DFT results

formula & system & method & remark & shortest crystallographic axis length [Å] & median cell edge length [Å] & maximum cell edge length, max(a, b, c) [Å] & volume per formula unit [Å3] & maximum displacement d$_{max}$ from ideal sites [Å] \\
\hline
anatase TiO$_2$ with 4 P_Ti + 1 Ti vacancy per 16 f.u. & lowest-energy configuration found, zero stress, space group P1 & r²SCAN+rVV10 & not checked against measurements & 3.746 & 3.995 & 9.599 & 35.91 & 1.25 \\